DFT results

Mo((CH₃)₃CN)2(N(CH₃)₂)2* → Mo((CH₃)₃CN)2(N(CH₃)₂)* + N(CH₃)₂* step on Mo(110) with a preadsorbed CO layer of 9.1 nm⁻², lateral cell area: 1.75 nm²; harmonic transition-state theory on r2SCAN+rVV10//rev-vdW-DF2 (remark: the same calculation in rev-vdW-DF2 missed its lab check on clean surfaces' barriers; may be too fast, as any rise to the separated fragments isn't counted); log10 of the forward rate constant in s⁻¹ (200 °C) 12.6; log10 of the forward rate constant in s⁻¹ (300 °C) 12.6; log10 of the forward rate constant in s⁻¹ (400 °C) 12.7
Mn at the Mo(110)/TaN(0001) coincidence interface with N-terminated WC-type TaN, one impurity atom per 1.05 nm², near-coincidence match of 15:14 surface cells, in-plane rotation 0.4°, misfit accommodated by straining TaN 1.4% and -0.7%; DFT-PBEsol (remark: the same calculation in r2SCAN missed its lab check; an idealized interface, with no sites tried inside the TaN; the fracture surfaces are metastable); Rice-Wang change in the work of separation per solute atom (negative if embrittling) (solute on the Mo fracture surface) -0.55 eV
Ge(110)-H surface with 1.5 nm⁻² of additional adsorbed H on top of one H per top Ge atom, A = 1.36 nm² per surface cell; HSE06//r2SCAN+rVV10 (remark: a rebuilt layer, which a real surface needn't reach; r2SCAN+rVV10 missed its lab check on level shifts); highest occupied level of the slab's upper half (relative to vacuum) -4.67 eV; lowest unoccupied level of the slab's upper half (relative to vacuum) -3.25 eV
amorphous oxide with a metal composition of In:Ga:Zn = 1:2:1, Ga atom (neighbours O at 1.83, 1.84, 1.87 and 1.92 Å; nearest metal In at 3.09 Å; 3.19 Å from the defect) at an O vacancy (charge +2; the missing O was bonded to 1 In, 2 Ga and 1 Zn; nearest metals In at 2.2 Å, Ga at 2.3 Å, Ga at 2.3 Å, Zn at 2.4 Å and Ga at 3.2 Å); LAK ΔSCF on r2SCAN geometries (remark: not checked against measurements; a learned potential made the glass; includes a lasting rearrangement of the glass; without the cell's charged background, about 0.2 eV higher per unit of positive charge); core-level Ga 2p binding-energy shift (relative to its element's mean in the defect-free film) 0.62 eV
wurtzite InN (P6₃mc), Pdᵢ defect; DFT-r2SCAN; distance from the Pd atom to its nearest neighbour, N (charge +1) 2.00 Å
the fourth transition state in the aqueous cleavage of the Ge-O bond of GeF3-OSi(OH)3 (a cluster model of a silicate of Ge) by acid hydrolysis with H3O⁺, 3 further explicit waters, etchant at 1 mol/L, associative path; at this point: Ge-O breaks and 2 H transfers; B3LYP-D4/C-PCM; Ge-O distance (bond to the leaving group) 2.983 Å; magnitude of the imaginary frequency 46 cm-1
TiAlN₂ (I4₁/amd), Be diffusion by exchange with a vacancy, alloy with ordered site occupancy, diffusing atom at a N lattice site, forming a pair with a missing N atom; DFT-r2SCAN (remark: this method missed its lab check; diffusion in real samples may be far faster); activation energy of diffusion with equilibrium vacancies (against N2) 5.94 eV
reaction AlCpCl* → AlCl* + (Cp)* on Al-terminated Ni2Al3(10-11); optB88-vdW//rev-vdW-DF2 (remark: this method puts whole depositions too far uphill); reaction energy (each species adsorbed separately) -0.66 eV
non-crystalline Ga-Zn oxide of metal composition Ga:Zn = 5:1, O atom (bonded to 3 Ga; 2.86 Å from the defect) at interstitial H (charge -1; as H on metal; nearest metals Zn at 1.6 Å, Ga at 1.7 Å, Ga at 3.0 Å, Ga at 3.1 Å and Ga at 3.6 Å); HSE06 on r2SCAN geometries (remark: such values missed their lab check; a learned potential made the glass; usually not the lowest form at this charge); quadrupole coupling C_Q of ¹⁷O 5.68 MHz
orthorhombic YF₃, H_F defect, at the 8d position surrounded by 3 Y and 8 F atoms at 2.55 Å on average; DFT-HSE06 (remark: a charge may not be stable; a further charge may be stable; the carriers may be the host's own); lowest stable charge -4 e
Si(110) with adsorbed H covering the rest of the surface, band of the Ge-H stretch of GeH bonded to Ge and two Si (one mode per cell) at the reacting site before the step Br* + H* → HBr(g) (at two bonded surface atoms (Ge-Br and Ge-H)), A_cell = 1.3 nm²; DFT-PBEsol; mean length of the stretching bonds 1.546 Å
aqueous conversion of [Zr(C4H3O6)(OH)2(H2O)2]⁻ (distorted pentagonal bipyramidal, singlet, ligand bound by 1 alcohol O, 1 alcohol OH and 1 carboxyl O, protonated at coordinated alcohol O) to [Zr(C4H3O6)(OH)2(H2O)]⁻ (octahedral, singlet, ligand bound by 1 alcohol O and 2 carboxyl O, protonated at alcohol O), balanced by liquid water; ligand, in any protonation state: L-tartrate; PBE0-D3(BJ)/SMD//B3LYP-D4 with no outer waters (remark: not checked against measurements); standard Gibbs energy change at 25 °C -21.4 kJ/mol